Nb2 O6 Y1 in C2/m, No. 12
functional: G0W0 from r2SCAN
lifetime of electrons at 2 eV by G0W0: 0.57 fs
inelastic mean free path of electrons at 2 eV by G0W0: 0.1 nm
inelastic mean free path of electrons at 5 eV by G0W0: 0.3 nm

O4 W1 Zn1 in P2/c, No. 13
functional: derived from AMSET without the carriers' screening of phonons (r2SCAN's bands fitted to HSE06's, with spin-orbit coupling), and from the phonons' Boltzmann equation (r2SCAN+U)
peak figure of merit with electrons at 900 K for the lattice scaled from 300 K: 0.095

Mg2ZnTe3 in Cc
functional: HSE06
net moment: 0.0 μB/atom

Pb2 Se3 Tl1 in Immm, No. 71
functional: r2SCAN+rVV10
spin polarisation of the current, negative for the minority spin: 0.00 %
root-mean-square Fermi velocity: 5.89 10⁵ m/s
lowest plasma frequency of any direction: 2.54 eV
resistivity times mean free path: 33.9 10⁻¹⁶ Ω m²
resistivity times mean free path, along the best axis: 23.4 10⁻¹⁶ Ω m²
resistivity times mean free path, along the worst axis: 44.3 10⁻¹⁶ Ω m²